First-principles data

Formula; Space group; System; Theory; Remark; Surface energy [J/m²]
Sc6As2S; C2/m; (010) surface, 7.4 Å film; PET-OMAD-S (machine-learned potential); -; 1.36
aluminum arsenide; -; (110) face, 6.0-Å-thick slab; PBEsol+SOC; doubtful: it includes the strain energy of another functional's geometry; 0.87
ZrTa₄C₅; I4/mmm; (110) face, 9.0-Å-thick slab; r2SCAN meta-GGA; -; 1.54
ScHfN₂; R-3m; (11-20) face, 4.8-Å-thick slab; HSE06 hybrid DFT; doubtful: it includes the strain energy of another functional's geometry; 3.24
HfCuGe₂; P4/nmm; (101) face, 6.9-Å-thick slab; HSE06 hybrid DFT; doubtful: it includes the strain energy of another functional's geometry; 1.76
Ti₂Pd₂Sn; R-3m; (0001) face, 9.5-Å-thick slab; r2SCAN meta-GGA; -; 1.82
Ti₆CuGa₂; P-62m; (10-10) face, 12.6-Å-thick slab; vdW-DF3-opt2; doubtful: it includes the strain energy of another functional's geometry; 2.24
Nb₁₁Mo; Cmmm; (010) face, 6.9-Å-thick slab; BEEF-vdW; doubtful: it includes the strain energy of another functional's geometry; 2.27
Ag₂Cu₃; P4/mmm; (101) face, 8.3-Å-thick slab; DFT (PBEsol); -; 1.55
CoPtCu₂; P4mm; (110) face, 5.6-Å-thick slab; DFT (PBEsol); -; 2.26
Sc₅TiIn₆; Immm; (001) face, 13.3-Å-thick slab; DFT (PBEsol); -; 1.07
YInV₂O₈; I-4m2; (100) face, 10.5-Å-thick slab; TM; doubtful: it includes the strain energy of another functional's geometry; 0.65
PbTi₂O₅; Pmmn; (100) face, 5.6-Å-thick slab; SevenNet-l3i5 (machine-learned potential); -; 0.70
ordered AlP₀.₄Sb₀.₆; R3m; (11-20) face, 4.2-Å-thick slab; HSE03; doubtful: it includes the strain energy of another functional's geometry; 0.50
Ge₃C; R-3m; (11-20) face, 3.6-Å-thick slab; DFT (PBEsol); -; 0.65
Ba₂CaTaO₆; C2/m; (010) face, 11.9-Å-thick slab; r2SCAN meta-GGA; doubtful: it includes the strain energy of another functional's geometry; 1.09
CaPb₄S₅; Immm; (100) face, 8.3-Å-thick slab; HSE06 hybrid DFT; doubtful: it includes the strain energy of another functional's geometry; 0.36
neptunium nitride; Fm-3m; (001) face, 4.8-Å-thick slab; PBEsol+SOC; -; 1.53
RuIr₃; P4/mmm; (110) face, 7.6-Å-thick slab; mBEEF; doubtful: it includes the strain energy of another functional's geometry; 3.30
TiTaZnC; R3m; (11-20) face, 9.2-Å-thick slab; HISS+SOC; doubtful: it includes the strain energy of another functional's geometry; 2.51
BaY₂S₃; P-3m1; (10-10) face, 10.3-Å-thick slab; DFT (PBEsol); -; 1.33
In₂CuAu₃Sn₃; P3m1; (11-20) face, 6.9-Å-thick slab; HSE06 hybrid DFT; doubtful: it includes the strain energy of another functional's geometry; 0.61
TiRhP; P-62m; (10-10) surface, 5.4 Å film; vdW-DF-cx; doubtful: it includes the strain energy of another functional's geometry; 2.72
orthorhombic sodium tetrafluoroborate; -; (100) face, 10.2-Å-thick slab; r2SCAN+D4; doubtful: it includes the strain energy of another functional's geometry; 0.21